First-principles data

| formula | case | theory | remark | isotropic ¹¹⁹Sn hyperfine coupling constant A_iso [MHz] | anisotropic ¹¹⁹Sn hyperfine coupling constant b (A∥ = a + 2b) [MHz] |
|---|---|---|---|---|---|
| tetragonal rutile tin(IV) oxide | Hg atom occupying a Sn lattice site, charge +1, spin 1/2, about C2h symmetry, nucleus: Sn with 6 O at 2.04 to 2.13 Å, 3.88 Å from the atom with the most spin, mean of 2 alike | DD-PBE0 on HSE06 geometries | the isotropic part lacks core polarization | 27.2 | -0.62 |